{"formula": "GaTi₃C", "sg": "Pmmm", "xc": "r2SCAN", "volume [Å³ per atom]": 14.4}
{"formula": "Pr₄O₄S₃", "sg": "Amm2", "xc": "r2SCAN", "heat of formation [eV per atom]": -3.02}
{"formula": "MoF₃", "sg": "R-3c", "xc": "r2SCAN+U", "Mo 4d PDOS per atom integrated over occupied states": 3.8, "occupied Mo 4d band center relative to the valence band maximum [eV]": -2.27, "F 2p PDOS per atom integrated over occupied states": 5.6, "occupied F 2p band center relative to the valence band maximum [eV]": -4.47}
{"formula": "In₂Cu₉Ti", "sg": "R-3m", "xc": "r2SCAN", "volume [Å³ per atom]": 13.8}
{"formula": "ScLa₂Tl₃S₆", "sg": "C2/m", "xc": "r2SCAN+rVV10", "mean Bader basin volume V_Bader of Tl [Å^3]": 30.3, "mean Bader basin volume V_Bader of La [Å^3]": 21.1, "mean Bader basin volume V_Bader of Sc [Å^3]": 10.6, "mean Bader basin volume V_Bader of S [Å^3]": 29.6}
{"formula": "CsV2OS2", "sg": "P4/mmm", "xc": "r2SCAN", "Re(ε) at 633 nm": 8.1, "imaginary relative permittivity (2nk) at 633 nm": 0.73}
{"formula": "Cs3Ge2Br7", "sg": "I4/mmm", "xc": "r2SCAN+rVV10", "mean Bader basin volume V_Bader of Cs [Å^3]": 39.3, "mean Bader basin volume V_Bader of Ge [Å^3]": 16.8, "mean Bader basin volume V_Bader of Br [Å^3]": 38.4}
{"formula": "PtZrY", "sg": "Pnma", "xc": "r2SCAN", "unscreened plasma frequency [eV]": 2.68, "Fermi velocity vF (rms) [×10⁵ m/s]": 2.84, "product of resistivity and mean free path [×10⁻¹⁶ Ω m²]": 21.6, "plasma frequency along the direction where it is lowest [eV]": 2.29, "maximum plasma energy ħω_p [eV]": 3.01, "ρλ along the most favorable axis [×10⁻¹⁶ Ω m²]": 17.5}